formula; system; theory; remark; encounter complex energy relative to the infinitely separated molecule and glass [eV]
hydrogenated a-SiCN containing 39 atom % H (Si36N22C28H54 supercell); reaction Si-C + H2O → Si-OH + H-C of one molecule with one Si-C bond, attack on Si bonded to 2 N and 2 C, cleaving one 1.92 Å bond to C that carries 1 H and 3 Si, at 93°, 102° and 146° to that bond, site chosen for low TS energy; PBE0-D3(BJ) on r2SCAN+rVV10 geometries; "not checked against measurements; the glass is a bond-switching model"; -0.38